Q: What does transition-state theory on optB88-vdW//r2SCAN+rVV10 give for HfCl4 adsorbed on a full inhibitor layer of butanethiol (bound by BuSH → C4H9S* + ½ H2; 5.3 per nm²), less one molecule per cell, on W(110), with half a layer of O in threefold hollows (2×1) (1.70 nm² cell) (remark: not checked against measurements; the adsorbed precursor has a lower state, perhaps behind a barrier; the reference layer relaxed to a lower form; with estimated vibrations)?
A: The Arrhenius activation energy of molecular desorption at 250 °C is 0.55 eV, the decadic logarithm of the molecular desorption rate constant in s⁻¹ at 150 °C is 9.9, the decadic logarithm of the molecular desorption rate constant in s⁻¹ at 250 °C is 11.2 and the decadic logarithm of the molecular desorption rate constant in s⁻¹ at 350 °C is 12.0.